DFT-PBEsol predicts that a sheet of platinum disulfide (in the PtSe2 lattice) has an EA of 4.83 eV.
RPBE gives a sheet of MoO2 (+2% biaxial strain in its plane) an EA of 5.93 eV.
DFT-PBEsol predicts that a sheet of tungsten diselenide (under an in-plane biaxial strain of +2%) has an EA of 3.77 eV.
DFT-PBE gives a sheet of Zr2SnPtS8 an EA of 5.64 eV.
DFT (r2SCAN) predicts that a sheet of W3SSe5 (remark: doubtful) has an EA of 3.59 eV.
DFT-PBEsol gives a sheet of SnSiSSe3 (in the SnGeSSe3 lattice) (remark: doubtful) an EA of 5.58 eV.
DFT (LDA) predicts that a sheet of BiInSe3 (εyy = +3.6%, other strain components zero, y in-plane and ⊥ shortest lattice vector) has an EA of 5.46 eV.
DFT-PBEsol gives a sheet of WCSe (under an in-plane biaxial strain of +3%) an EA of 4.22 eV.
PBE+SOC gives a sheet of hafnium diselenide (under an in-plane biaxial strain of +1%) an EA of 4.92 eV.
DFT (r2SCAN) predicts that a sheet of TiSn3S8 (in the ZrSn3S8 lattice) has an EA of 6.03 eV.
DFT-PBEsol gives a sheet of Cr2F3Cl3 (in-plane uniaxial ε = +0.8%, ⊥ shortest lattice translation) (remark: doubtful) an EA of 4.76 eV.
PBE+D3(BJ) predicts that a sheet of boron arsenide has an EA of 4.15 eV.
DFT-PBEsol predicts that a sheet of SnSb2Te4 (under an in-plane biaxial strain of +3%) has an EA of 4.74 eV.
hybrid DFT (HSE06) gives a sheet of Bi2SeTe2 an EA of 4.41 eV.
DFT-PBE predicts that a sheet of platinum ditelluride has an EA of 4.06 eV.
DFT-PBE predicts that a sheet of VS2 has an EA of 5.89 eV.
PBE+D3 gives a sheet of arsenic telluride (under an in-plane biaxial strain of +1.6%) an EA of 4.41 eV.
PW91 gives a sheet of W3S4Se2 (under an in-plane biaxial strain of +4.5%) (remark: doubtful) an EA of 4.17 eV.
DFT-PBEsol predicts that a sheet of BiAsTa2O4S4 (in the BiPTa2O4S4 lattice) (remark: doubtful) has an EA of 4.07 eV.
PBE+D3(BJ) predicts that a sheet of SnS2 has an EA of 5.17 eV.
DFT (r2SCAN) predicts that a sheet of W2Se3Te (remark: doubtful) has an EA of 3.45 eV.
HSE06@PBE gives a sheet of tungsten disulfide an EA of 3.56 eV.
PBE+D4 predicts that a sheet of Bi2As2SeTe2S3 has an EA of 4.53 eV.
DFT (LDA) predicts that a sheet of Al4TeSe2S (under an in-plane biaxial strain of +6%) (remark: doubtful) has an EA of 4.51 eV.
HSE06@PBE gives a sheet of Hf2PtS5Se (remark: doubtful) an EA of 4.62 eV.
DFT (r2SCAN) predicts that a sheet of phosphorus (uniaxial Δa/a0 = +1.6%, with a the shortest lattice vector) has an EA of 4.14 eV.
PW91 gives a sheet of tin monosulfide an EA of 3.23 eV.
HSEsol predicts that a sheet of NaSbSeTe (uniaxial Δa/a0 = +2.4% at fixed transverse dimensions, with a the shortest lattice vector) has an EA of 4.65 eV.
HSE06@PBE predicts that a sheet of GeAsSe (+2% uniaxial strain in its plane, at right angles to a shortest lattice vector, other dimensions held) has an EA of 3.74 eV.
DFT-PBE gives a sheet of SnGeSb4Te8 (in-plane uniaxial ε = -0.8%, ⊥ shortest lattice translation) (remark: doubtful) an EA of 4.85 eV.
MS2 predicts that a sheet of molybdenum diselenide (in the MoS2 lattice) has an EA of 3.85 eV.
DFT-PBEsol gives a sheet of Bi2Sb4Se3Te6 (under an in-plane biaxial strain of +4%) an EA of 5.10 eV.